| Crystal | Case | Functional | d<sub>min</sub>(Al_ads-Ag_surf) [Å] |
|---|---|---|---|
| adsorbed AlCl3 on bare Ag(111) | associative (non-dissociative) adsorption at 0.87 nm⁻² | vdW-DF2 | 2.69 |